Calculated properties

Formula, Case, Functional, Remark, Ns↑ − Ns↓ in the atom's PAW sphere [electrons], p component of the local spin magnetization in the PAW sphere [electrons], net spin of d character in the atom's projector augmented-wave sphere [electrons]
amorphous In-Zn mixed oxide with a molar In-to-Zn ratio of 1:5, "In atom (neighbours O at 2.09, 2.13, 2.16, 2.18 and 2.21 Å; nearest metal Zn at 2.97 Å; 4.91 Å from the defect) at an O vacancy (charge +1; the missing O was bonded to 1 In and 4 Zn; nearest metals Zn at 2.0 Å, Zn at 2.0 Å, Zn at 2.0 Å, In at 2.5 Å and Zn at 2.7 Å)", HSE06 on r2SCAN geometries, a learned potential made the glass; it may ionize in a larger cell; this form is never the stable one in HSE06, 0.002, 0.000, 0.000
amorphous InGaZnO4 generated with a cooling rate of 3 K/ps, "In atom (neighbours O at 2.05, 2.09, 2.12, 2.21, 2.40 and 2.42 Å; nearest metal Zn at 3.12 Å; 3.22 Å from the defect) at interstitial H (charge 0; as H on metal; nearest metals Zn at 1.8 Å, Ga at 2.2 Å, Zn at 2.4 Å, Zn at 2.6 Å and Ga at 2.7 Å)", LAK on r2SCAN geometries, a learned potential made the glass; this form is never the stable one in HSE06, -0.002, -0.002, 0.000